Calculated properties

We ran r²SCAN on an In atom (bonded to 5 O; to 6 O without the defect; 2.73 Å from the defect) at interstitial H (charge +1; as a hydroxyl; nearest metals Ga at 2.5 Å, In at 2.6 Å, In at 2.7 Å, In at 2.9 Å and Ga at 2.9 Å) in amorphous InGaZnO4 (remark: such values missed their lab check, which had only other elements; a learned potential made the glass; includes a lasting rearrangement of the glass) and found that its QCC C_Q for In-115 is 113 MHz and its asymmetry parameter η of the electric field gradient tensor is 0.33.